[HSE] RhPt6Ag3 [No. 156] (remark: doubtful): ΔEf = -0.02 eV per atom
[PET-OMat-S (machine-learned potential)] Lu2SSe2 [Immm]: incompressibility = 46 GPa
[GGA-PBEsol] Ga4Al3P6As [No. 160]: ΔEf = -0.45 eV per atom
[GGA-PBEsol] Mn2Mo2Cr3Ru [No. 47], at 9 GPa: first-shell Mn bond distance (max.) = 2.935 Å, ΔV/V = -3.804 %
[PET-OMat-S (machine-learned potential)] Ta7Ni6 [R-3m] (remark: without LO-TO splitting): maximum zone-center phonon frequency (no LO-TO splitting) = 336 cm^-1
[HISS] Fe3RhPt2 [No. 156], on the lattice of Ru3RhPt2 (remark: doubtful: the cell isn't fully relaxed): total magnetic moment per atom = 1.93 μ_B/atom
[HSE] Pb6SiSe8 [F-43m] (remark: doubtful): mh* (harmonic average over directions) = 0.979 m_0
[DFT-LDA] AlB2-type TiB2, +3.38% shear strain between [1-100] and [11-20]: calculated band gap = 0.00 eV; vs measured: unstrained TiB2 (P6/mmm): band gap 0 eV (a metal, no gap)
[MS1] La2Y3ScO9 [No. 156]: effective mass of electrons = 1.59 m_0
[PET-OMAD-S (machine-learned potential)] Ti3AlN [Pm-3m], -3% biaxial strain in the (111) plane: E_strained − E_unstrained = 18.44 meV atom⁻¹, mean in-plane stress σ∥ (positive = tensile) = -7.668 GPa
[HSE] MnRh2Pt6 [C2/m] (remark: not the ground state): calculated band gap = 0.00 eV
[PET-OMat-S (machine-learned potential)] Ti2Ni7 [No. 69] (remark: without LO-TO splitting): maximum zone-center phonon frequency (no LO-TO splitting) = 442 cm^-1
[GGA-PBEsol] Hf2SnGeO8 [No. 47]: ΔEf = -2.66 eV per atom
[SCAN+rVV10] MoW2Se3Te3 [No. 156]: ΔEf = -0.11 eV per atom
[HSE06+D3(BJ)] C9H5N [No. 2], at 1 GPa: calculated lowest direct bandgap = 3.944 eV
[DFT-LDA] AlAs [Pa-3]: calculated band gap = 0.31 eV; vs measured: AlAs (F-43m): band gap 2.16 eV (298 K)
[r²SCAN+rVV10] monoclinic tetrathiafulvalene (C6H4S4): mh* (harmonic average over directions) = 2.043 m_0
[r²SCAN] SrCaNi8Sn4 [I422], +0.8% biaxial strain in the (110) plane: DOS near EF (about ±0.4 eV) = 0.694 states/eV per atom, E_strained − E_unstrained = 0.778 meV atom⁻¹, mean in-plane stress σ∥ (positive = tensile) = 1.073 GPa
[r²SCAN] Au2InBi2 [P63/mmc]: ΔEf = -0.04 eV per atom
[r²SCAN] Ca3SnF2 [No. 63], at 1 GPa: average volume per atom = 22.5 Å3/atom
[r²SCAN] Tl2Cu2SnSe4 [C2/m]: DOS near EF (about ±0.2 eV) = 0.241 states/eV per atom
[PET-OMAD-S (machine-learned potential)] SrAuAs [No. 187]: average volume per atom = 24.3 Å3/atom
[r²SCAN] La6As2SbBi3 [No. 12], -2% biaxial strain in the (010) plane: calculated band gap = 0.00 eV
[r²SCAN] Pb4Cd2Te5Se [No. 12], -2% biaxial strain in the (001) plane: average volume per atom = 31.2 Å3/atom